At the r²SCAN level, U2NpN6 (C2/m) shows a formation energy per atom of -1.4 eV/atom.

According to r²SCAN, Mo2Pt (I41/amd) has a bare Drude plasma energy of 4.85 eV, a lowest principal unscreened plasma frequency of 3.71 eV, a lowest plasmon energy of 13.23 eV, a Q<sub>LSP</sub> (−ε′/ε″) at 633 nm of 0.32, an α<sub>s</sub> (opaque sample) of 30 % and a VLT (10 nm film) of 14 %.